Task: estimate the ωB97X-D3(BJ) result for the reactant adduct in the vapor-phase protolysis step WO2(NH2)Cl + NH3 → WO2(NH2)2 + HCl (in the singlet electronic state).
Answer: H-Cl bond distance (bond that forms during the reaction) 2.95 Å and bond order (Mayer) of the H–Cl bond formed on going from reactants to products 0.00